Computed values

antiperovskite Sr3SnO (Pm-3m) was studied in DFT (LDA), where its computed band gap equals 0.00 eV.
tetragonal SrMoPO2 (P4/mmm) (at p = 4 GPa) was studied in DFT-HSE06, where its computed band gap equals 0.00 eV.
triclinic C6H16O14 (P-1) was studied in HSE06+D3, where its computed band gap equals 6.86 eV.
orthorhombic Sr2SnAs2 (Immm) was studied in DFT-HSE06, where its computed band gap equals 0.00 eV.